the reaction Rh(EtCp)(cod)* + O* → Rh(EtCp)* + cyclo[CH(O)CH2CH2CHCHCH2CH2CH]* on Rh(100) (cod: 1,5-cyclooctadiene) was studied in RPBE//rev-vdW-DF2 (remark: an adsorbed state has a lower form, perhaps behind a barrier; only an estimate, as no saddle converged), where its barrier height from the separately adsorbed reactants equals 4.32 eV.

Within RPBE//rev-vdW-DF2, adsorbed Si₃H₈ reacting with adsorbed Br to give adsorbed SiH₃SiH₂SiH₂ plus adsorbed HBr on the Si-terminated (101̄2) surface of NbSi₂ precovered with 6.5 Br per nm² (1.53 nm² of surface per periodic cell) (remark: the surface itself rearranges; an adsorbed state may be short-lived; the layer rearranges into a higher form than its reference, and a lower one may exist; only an estimate, as no saddle converged) is found to have a barrier height from the separately adsorbed reactants of 2.70 eV and an activation energy of the reverse reaction from the separately adsorbed products of 1.98 eV.

the reaction Al(CH3CH(CH2)CH3)3I* + Cu* → Al(CH3CH(CH2)CH3)2I* + Cu(CH3CH(CH2)CH3)* on Al/Cu-terminated θ-CuAl2(101) was studied in RPBE//rev-vdW-DF2, where its barrier height from the separately adsorbed reactants equals 0.96 eV.

the surface reaction PtF₆(ads) + H(ads) → PtF₅(ads) + HF(ads) on Pt(111) was studied in RPBE//rev-vdW-DF2 (remark: the path may rise further; only an estimate, as no saddle converged), where its barrier height from the separately adsorbed reactants equals 0.44 eV.

Within optB88-vdW//rev-vdW-DF2, the surface reaction NH₃(ads) + F(ads) → NH₂(ads) + HF(ads) on Ir(100) (remark: the same calculation in rev-vdW-DF2 missed its lab check; a lower minimum lies just before the saddle) is found to have a barrier height from the separately adsorbed reactants of 0.84 eV.